Simulation summary

According to HSE06, Li3Mn2Cl7 in Cmc21 has a calculated min. direct gap of 5.64 eV. At the HSE06 level, IrS2 in Pnma shows a calculated min. direct gap of 1.20 eV, a calculated electronic band gap E_g with SOC included of 1.12 eV and a calculated smallest direct gap including spin–orbit coupling (SOC) of 1.18 eV. Experiment gives IrS2 (Pnma) an optical gap of 0.9 eV (orthorhombic, polycrystal, p-type). At the HSE06 level, Rb2W2O7 in P2_1/c shows a calculated min. direct gap of 4.50 eV, a calculated electronic band gap E_g with SOC included of 3.90 eV and a calculated smallest direct gap including spin–orbit coupling (SOC) of 4.47 eV. At the HSE06 level, Sr3MoN4 in Pbca shows a calculated min. direct gap of 3.26 eV and a calculated electronic band gap E_g with SOC included of 3.26 eV. According to HSE06, NaRhSe2 in P-3m1 has a calculated min. direct gap of 1.80 eV and a calculated electronic band gap E_g with SOC included of 1.54 eV. According to HSE06, C20H15BrN2OS in P-1 has a calculated min. direct gap of 3.51 eV and a calculated electronic band gap E_g with SOC included of 3.49 eV. According to HSE06, Tl2FeF6 in P-1 has a calculated min. direct gap of 1.94 eV. At the HSE06 level, AgScTiS4 in Imma shows a calculated min. direct gap of 0.64 eV, a calculated electronic band gap E_g with SOC included of 0.63 eV and a calculated smallest direct gap including spin–orbit coupling (SOC) of 0.63 eV. At the HSE06 level, K2LiAlCl6 in Fm-3m shows a calculated min. direct gap of 5.53 eV and a calculated electronic band gap E_g with SOC included of 5.51 eV. At the HSE06 level, TlCeIn2Br6 in R3 shows a calculated min. direct gap of 3.96 eV. At the HSE06 level, C10H8Br2HgN2S2 in C2/c shows a calculated min. direct gap of 4.25 eV, a calculated electronic band gap E_g with SOC included of 4.20 eV and a calculated smallest direct gap including spin–orbit coupling (SOC) of 4.25 eV. According to HSE06, GaSi2HS in R3m has a calculated min. direct gap of 1.85 eV and a calculated electronic band gap E_g with SOC included of 1.83 eV. According to HSE06, Li2Sr3Mg2Bi4 in P-3m1 has a calculated min. direct gap of 1.12 eV, a calculated electronic band gap E_g with SOC included of 0.51 eV and a calculated smallest direct gap including spin–orbit coupling (SOC) of 0.51 eV. According to HSE06, K3La2InS6 in C2/m has a calculated min. direct gap of 3.07 eV and a calculated electronic band gap E_g with SOC included of 2.90 eV. According to HSE06, K3AuGe4 in Pmmn has a calculated min. direct gap of 1.32 eV, a calculated electronic band gap E_g with SOC included of 1.13 eV and a calculated smallest direct gap including spin–orbit coupling (SOC) of 1.26 eV. At the HSE06 level, WMoTeSe3 in P-6m2 shows a calculated min. direct gap of 1.04 eV, a calculated electronic band gap E_g with SOC included of 0.85 eV and a calculated smallest direct gap including spin–orbit coupling (SOC) of 0.85 eV. According to HSE06, Fr2TlLaCl6 in Fm-3m has a calculated min. direct gap of 4.88 eV, a calculated electronic band gap E_g with SOC included of 4.63 eV and a calculated smallest direct gap including spin–orbit coupling (SOC) of 4.63 eV. At the HSE06 level, TlHgAsS3 in Cmce shows a calculated min. direct gap of 2.47 eV, a calculated electronic band gap E_g with SOC included of 2.03 eV and a calculated smallest direct gap including spin–orbit coupling (SOC) of 2.40 eV. At the HSE06 level, Lu2O2Se in P6_3/mmc shows a calculated min. direct gap of 2.98 eV, a calculated electronic band gap E_g with SOC included of 2.81 eV and a calculated smallest direct gap including spin–orbit coupling (SOC) of 2.81 eV. At the HSE06 level, monoclinic Rb2KScF6 shows a calculated min. direct gap of 8.91 eV and a calculated electronic band gap E_g with SOC included of 8.90 eV. At the HSE06 level, Ag5ClF4 in I4/m shows a calculated min. direct gap of 1.99 eV and a calculated electronic band gap E_g with SOC included of 1.51 eV. According to HSE06, Fr2Np3O8(TeO3)2 in P-1 has a calculated min. direct gap of 3.43 eV. According to HSE06, LaYCo2O6 in Pmc2_1 has a calculated min. direct gap of 2.99 eV and a calculated electronic band gap E_g with SOC included of 2.99 eV. According to HSE06, TlAc(PO4)2 in R-3 has a calculated min. direct gap of 4.67 eV, a calculated electronic band gap E_g with SOC included of 4.52 eV and a calculated smallest direct gap including spin–orbit coupling (SOC) of 4.61 eV.